DFT results

We ran r2SCAN+rVV10 on H2S adsorbed on GaAs(100)-(2×2), ending in As dimers with one H each (coverage 0.78 per nm², intact) and found that its shortest nonbonded distance from adsorbate S to surface As is 3.54 Å and its largest change in S-H bond length on adsorption is 0.006 Å.